Zn4SeS3Br4 (P1, #1) / r2SCAN+D3(BJ) / electron band mass 0.45 mₑ
Cu2CaGeSe4 (I-42m) / DFT-PBEsol / electron band mass 0.12 mₑ
NaLiHg2I6 (Cm) / r2SCAN+SOC / electron band mass 0.33 mₑ
LaScIn2O6 (R-3, #148) / optPBE-vdW / electron band mass 0.41 mₑ
Cs2AsNO6 (Pmm2) / HLE16 (remark: doubtful) / electron band mass 2.26 mₑ
RbScTe2 (P-3m1) / DFT-PBEsol / electron band mass 0.61 mₑ
KAlC2O6 (R-3, #148) / mBJ / electron band mass 1.60 mₑ
KTlInTaSe4 (I222, #23) / DFT (LDA) / electron band mass 0.91 mₑ
CdZn4Te5 (R3m, #160) / DFT-PBEsol / electron band mass 0.08 mₑ
CaC2N2SeS (P-1) / optB88-vdW / electron band mass 1.06 mₑ
B2NP (P3m1) / WC (remark: doubtful: the gap is so narrow that the bands may be inverted) / electron band mass 0.41 mₑ
SrZrO2Te (P4mm, #99) / DFT-r2SCAN / electron band mass 0.42 mₑ
KNa2H3F6 (C2/m) / DFT-PBEsol / electron band mass 0.62 mₑ
LaAlSb2S6 (R3m, #160) / HSE06+D3(BJ) / electron band mass 0.34 mₑ
MgGeN2 (R-3m, #166) / N12 / electron band mass 0.42 mₑ
KRhSe2 (R-3m, #166) / DFT-r2SCAN / electron band mass 0.34 mₑ
ScTaO4 (I41/a, #88) / DFT-r2SCAN / electron band mass 1.65 mₑ
RbLiI2 (Cmcm) / BEEF-vdW / electron band mass 0.35 mₑ
Mg2AgAlTe4 (I-42m, #121) / DFT-PBEsol / electron band mass 0.14 mₑ
Sn2TiO4 (P-3m1) / DFT-r2SCAN / electron band mass 1.84 mₑ
Pd2P4SO11 (P2) / DFT-HSE06 (remark: doubtful) / electron band mass 4.77 mₑ
Mg2AlNbO6 (R3, #146) / DFT-PBEsol (remark: doubtful) / electron band mass 3.33 mₑ
Sc2O2Se (P-3m1, #164) / PBEsol+SOC / electron band mass 0.74 mₑ
SrB2Te4 (Cccm, #66) / DFT-r2SCAN / electron band mass 0.39 mₑ